Simulation summary

formula; system; method; remark; energy per atom relative to the bulk metal [eV]; binding energy per atom against free atoms (positive if bound) [eV]
a 2-atom Co cluster on monolayer MoTe2; lowest form found, unreacted with the surface; rev-vdW-DF2; "the same calculation in r2SCAN+rVV10 missed its lab check; an atom lies within the surface; a much lower form may have been missed; rests on an intact structure that is metastable against reacting with the surface; a cluster changed between flat and heaped in this method; the flat form isn't level"; 1.76; 3.41